Si1 Ta4 (Ccce, #68)
functional: r²SCAN
formation energy per atom: -0.29 eV/atom

LiAlCl4 (P21/c)
functional: r2SCAN0
formation energy per atom: -1.95 eV/atom